{"formula": "orthorhombic CoPdNi₆", "sg": "Cmmm", "case": "gold substituting for nickel (site 3 of 3), site fraction 1/24", "xc": "DFT-PBEsol", "density of states within about 0.4 eV of the Fermi energy [states/eV per atom]": 1.387, "spin polarisation of the electronic states near the Fermi level [%]": -65.97, "net spin magnetic moment per cell [μ_B]": 22.95, "max. atomic spin moment m_s [μ_B]": 1.847}
{"formula": "IrAuSn₄", "case": "(101)-oriented film, roughly 11 Å in thickness, a {111} face of the cubic parent, outermost tin substituted with germanium", "xc": "DFT-PBEsol", "calculated bandgap [eV]": 0.0}
{"formula": "tetragonal ordered Sn₀.₅Ge₃.₅C", "sg": "I4̄m2", "case": "neutral antisite germanium on the carbon sublattice, 50-atom supercell", "xc": "DFT (LDA)", "density of states within about 0.4 eV of the Fermi energy [states/eV per atom]": 0.208}
{"formula": "trigonal Cr₂Mn", "sg": "P3̄m1", "xc": "DFT-r2SCAN", "average volume per atom [Å³ per atom]": 11}
{"formula": "trigonal CsTlTaCl₆", "sg": "P3m1", "xc": "PET-OMat-S (machine-learned potential)", "highest phonon frequency at q = 0 for the cell used in the calculation [1/cm]": 320.3}
{"formula": "(101̄0) rhombohedral MgSc₄PtCu₂ surface", "sg": "R3̄m", "case": "6.7 Å thick layer", "xc": "WC", "density of states within about 0.2 eV of the Fermi energy [states/eV per atom]": 0.932}
{"formula": "Ca2RuH6", "sg": "Fm-3m", "case": "(111) surface, 12.3 Å film", "xc": "DFT-r2SCAN", "ionization potential (IP) [eV]": 4.1}
{"formula": "trigonal TiMnTe₄", "sg": "P3̄m1", "case": "bismuth substituting for titanium, site fraction 1/4", "xc": "rVV10", "density of states within about 0.4 eV of the Fermi energy [states/eV per atom]": 0.585, "spin polarisation of the electronic states near the Fermi level [%]": -9.73, "net spin magnetic moment per cell [μ_B]": 11.64, "max. atomic spin moment m_s [μ_B]": 3.274}
{"formula": "(010) monoclinic La₃RuSn surface", "sg": "P2₁/m", "case": "10.9 Å thick layer", "xc": "DFT-HSE06", "density of states within about 0.2 eV of the Fermi energy [states/eV per atom]": 0.623}
{"formula": "tetragonal Ni₅GeSi", "sg": "P4/mmm", "case": "bismuth substituting for germanium, site fraction 1/4", "xc": "optB88-vdW", "remark": "doubtful: it includes the strain energy of another functional's geometry", "energy of substitution [eV]": 2.1}
{"formula": "(100) tetragonal PtNi₂Ga surface", "sg": "I4̄m2", "case": "7.5 Å thick layer", "xc": "HISS", "remark": "doubtful: it includes the strain energy of another functional's geometry", "surface energy σ [J m⁻²]": 2.0}
{"formula": "triclinic In₂GaB₇N₁₀", "sg": "P1", "xc": "DFT-HSE06", "calculated bandgap [eV]": 3.7}
{"formula": "monoclinic BaSn₅Te₆", "sg": "C2/m", "case": "neutral missing tellurium atom (site 2 of 2), 36-atom supercell", "xc": "DFT-r2SCAN", "average displacement of first-nearest-neighbor atoms away from the defect site [Å]": -0.343, "displacement d_max of the most displaced host atom [Å]": 1.058}
{"formula": "Zr3In", "case": "(0001) film, about 10 Å thick, with Al for the outermost In", "xc": "DFT-PBEsol", "average nearest-neighbour interatomic distance [Å]": 2.993, "separation of the outermost nuclei along the surface normal [Å]": 7.493, "minimum distance d_min from a substitution site to any atom in the rest of the slab [Å]": 2.963}
{"formula": "orthorhombic MgPtP", "sg": "Pmc2₁", "case": "oxygen substituting for phosphorus (site 1 of 2), site fraction 1/8", "xc": "HISS", "density of states within about 0.4 eV of the Fermi energy [states/eV per atom]": 0.211}
{"formula": "TiMo3S2Se6", "sg": "Cm", "case": "P substituting for S (next to 1 Mo and 2 Ti), 1 in 4", "xc": "r²SCAN+D3(BJ)-ATM", "density of states within about 0.4 eV of the Fermi energy [states/eV per atom]": 0.313}